Computed values

When GdY5Ag4Al2 (I4/mmm, tetragonal) is calculated with GGA-PBEsol, the theoretical band gap is 0.00 eV. We ran r2SCAN+rVV10 on Zr2TaSi6 (C222) (remark: doubtful: it includes the strain energy of another functional's geometry) and found that its formation energy is -0.51 eV/atom. We ran GGA-PBEsol on AgCu2SbTe4 (I-42m, tetragonal) (+1.5% biaxial strain in the (110) plane, other dimensions held) and found that its theoretical band gap is 0.00 eV. When Ag4TiTe2S2 (C2, monoclinic) is calculated with GGA-PBEsol, the static dielectric constant is 11.3. When CsRbKP (F-43m, cubic) is calculated with HSE, the theoretical band gap is 1.71 eV. When Ca2InIO6 (R3, rhombohedral) is calculated with SevenNet-0 (machine-learned potential), the bulk modulus is 61 GPa. When SnGe8C3 (Pmm2, orthorhombic) is calculated with PET-MAD-S 1.6 (machine-learned potential) (remark: without LO-TO splitting), the highest zone-center phonon is 683 cm-1. We ran r2SCANh on Rb4Na2PAs (P-6m2, hexagonal) (on the lattice of K4Na2PAs) and found that its theoretical smallest direct gap is 1.240 eV. When BaPt4In (F-43m) is calculated with DFT-LDA, the formation energy is -0.51 eV/atom. When CaMg2P2O8 (P-3, trigonal) is calculated with PET-MAD-S 1.6 (machine-learned potential), the shear modulus (Hill average) is 31.93 GPa, the Young's modulus (Hill average) is 85.38 GPa, the elastic constant C11 is 139.3 GPa, the elastic constant C12 is 59.52 GPa, the elastic constant C13 is 64.94 GPa and the elastic constant C33 is 128.2 GPa. We ran GGA-PBEsol on CoSnPb (Ima2, orthorhombic) and found that its volume is 19.0 Å³/atom. We ran TM on MgGa2PbN4 (I-42m, tetragonal) and found that its volume is 13.1 Å³/atom. When FrOsF6 (R-3m, rhombohedral) (-1% biaxial strain in the (10-10) plane) is calculated with r²SCAN, the lowest optical phonon at the zone centre (negative if imaginary) is -37.06 cm⁻¹. We ran GGA-PBEsol on La2BiSb2 (Immm, orthorhombic) and found that its bulk modulus is 60 GPa. We ran r²SCAN on Zr2CO (R-3m, rhombohedral) (+1% uniaxial strain along [0001]) and found that its resistivity times mean free path, ρλ (in the basal plane) is 9.632 10⁻¹⁶ Ω m², its resistivity times mean free path, ρλ (along c) is 29.23 10⁻¹⁶ Ω m², its energy relative to the unstrained cell is 1.010 meV/atom and its uniaxial stress, positive in tension is 2.577 GPa. We ran GGA-PBEsol on NbGa (Cmcm, orthorhombic) and found that its density of states within about 0.2 eV of the Fermi level is 0.269 states/eV per atom, its mean Fermi velocity is 4.299 10⁵ m/s, its shear modulus (Hill average) is 81.15 GPa, its Young's modulus (Hill average) is 210.2 GPa, its Poisson's ratio (Hill average) is 0.295 and its longitudinal speed of sound in a polycrystal is 5.781 km/s. When ScGaAl2N4 (Pmm2, orthorhombic) is calculated with BLYP, the theoretical band gap is 2.85 eV. We ran GGA-PBEsol on Ba2HFCl2 (P-4m2, tetragonal) and found that its lowest optical phonon at the zone centre (negative if imaginary) is 81.26 cm⁻¹, its mean electronic relative permittivity is 3.439, its long-wavelength refractive index (mean over directions) is 1.855 and its birefringence (extraordinary less ordinary index) is -0.003. When ScHf2N (Cmmm, orthorhombic) is calculated with HSE (remark: without LO-TO splitting), the highest zone-center phonon is 600 cm-1. When SrCuZn2Sn (Imm2, orthorhombic) (on the lattice of SrAuZn2Sn) is calculated with GGA-PBEsol, the resistivity at 300 K is 22.3 μΩ cm. We ran PBEsol+DMFT on VPt2S6 (C2/m, monoclinic) (on the lattice of SnPt2S6) and found that its largest lasting moment of a d shell in the paramagnet is 1.180 μB, its largest instantaneous moment of a d shell is 1.957 μB and its mass enhancement of the quasiparticles is 2.076. When RhPdAs (F-43m, cubic) is calculated with r²SCAN, the formation energy is -0.42 eV/atom. We ran AM05 on TaNi5 (Cmmm, orthorhombic) (-0.75% biaxial strain in the (001) plane) and found that its theoretical band gap is 0.00 eV. We ran MACE-MPA-0 (machine-learned potential) on Ta2PtAl3 (R-3m, rhombohedral) and found that its bulk modulus is 209 GPa.